Within r2SCAN+U, Zn3Co3(AsO4)4 (P21/c) is found to have a formation energy per atom of -1.49 eV per atom.

Within r2SCAN, LaYCu3 (Cmcm) is found to have a Cu 3d orbital occupancy per atom of 9.7 and an E_F-referenced center of mass of the occupied Cu 3d partial DOS of -3.25 eV.

Within r2SCAN, Pd15AgBi4 (P4/mmm) is found to have an interband ε_2 averaged over 800–2500 nm of 49.

La6FeIn2 (I4/mmm) was studied in r2SCAN, where its formation energy per atom equals -0.29 eV per atom.